crystal & symmetry & system & method & remark & result \\
\hline
ordered AlAs0.75Sb0.25 & Amm2 & - & DFT-r2SCAN & - & length of lattice vector a 4.105 angstrom; b 16.40 angstrom; length of lattice vector c 11.60 angstrom \\
ordered Mg0.5Zn0.5F & R-3m & - & DFT-r2SCAN & - & length of lattice vector a 2.957 angstrom; ρ 3.294 g/cm³; mean NN distance 2.213 angstrom \\
ordered Ga0.5Al0.5As0.25Sb0.75 & C2 & Te dopant on an As site, substitution level 1/4 & DFT-r2SCAN & - & length of lattice vector a 13.50 angstrom; b 6.104 angstrom; length of lattice vector c 6.098 angstrom; mean distance between the dopant and its 4 nearest neighbours 2.739 angstrom; relative change in volume per atom 2.598 % \\
Mg2Eu & - & thin (10-10)-oriented layer, ~11 Å thick & DFT-PBEsol & - & length of lattice vector a 6.220 angstrom; b 9.996 angstrom; mean NN distance 3.225 angstrom; thickness d from the bottommost to the topmost atom 9.009 angstrom \\
TaW2Re4 & I4mm & - & DFT-r2SCAN & - & length of lattice vector a 3.143 angstrom; length of lattice vector c 22.08 angstrom; ρ 19.70 g/cm³; mean NN distance 2.696 angstrom; average distance between Ta and its 8 nearest neighbours 2.754 angstrom \\
La3Rh2C2N3 & I4/mmm & Si substituting for C, 1 in 10 & DFT-r2SCAN & - & length of lattice vector a 3.805 angstrom; length of lattice vector c 20.45 angstrom; average distance from the dopant site to its nearest neighbor 1.727 angstrom; relative change in volume per atom 1.625 % \\
RbZnP & P-6m2 & Ge dopant on a P site, substitution level 1/12 & DFT-r2SCAN & - & length of lattice vector a 4.083 angstrom; length of lattice vector c 5.485 angstrom; mean distance between the dopant and its 3 nearest neighbours 2.408 angstrom; relative change in volume per atom 1.094 % \\
ordered Hf1.5Ti0.5BiP & P3m1 & - & DFT-r2SCAN & - & length of lattice vector a 3.798 angstrom; length of lattice vector c 13.22 angstrom; ρ 10.69 g/cm³; mean NN distance 2.641 angstrom; minimum nearest-neighbour distance 2.485 angstrom \\
Sc4PtPd2Zn & C2/m & - & DFT-r2SCAN & doubtful: the k-mesh, or the interpolation on it, may be too coarse & length of lattice vector a 8.086 angstrom; b 4.655 angstrom \\
LiLa2FeO6 & R-3 & In substituting for Fe, 1 in 4 & DFT-r2SCAN & not the ground state & length of lattice vector a 5.534 angstrom; length of lattice vector c 13.19 angstrom; mean distance between the dopant and its 6 nearest neighbours 2.067 angstrom; relative change in volume per atom 4.000 % \\
Cr2GaC MAX phase & P63/mmc & As substituting for Ga, 1 in 8 & DFT-PBEsol & - & length of lattice vector a 2.856 angstrom; length of lattice vector c 12.22 angstrom; mean distance between the dopant and its 12 nearest neighbours 2.706 angstrom; relative change in volume per atom 0.439 % \\
Ti3As & I-4 & - & DFT-r2SCAN & - & length of lattice vector a 10.16 angstrom; length of lattice vector c 5.072 angstrom \\
BaLaNO & R3m & - & DFT-r2SCAN & - & length of lattice vector a 3.808 angstrom; length of lattice vector c 19.06 angstrom \\
ZnN6 & C2 & Cl substituting for Zn, 25% Cl & DFT-r2SCAN & - & length of lattice vector a 11.53 angstrom; b 5.659 angstrom; length of lattice vector c 7.169 angstrom; relative change in volume per atom 5.887 % \\
Pt2AgS4 & P2/m & - & DFT-r2SCAN & - & length of lattice vector a 6.293 angstrom; b 7.149 angstrom; length of lattice vector c 6.824 angstrom \\
TiTaNiAu & P4mm & - & DFT-r2SCAN & - & length of lattice vector a 3.195 angstrom; length of lattice vector c 6.046 angstrom \\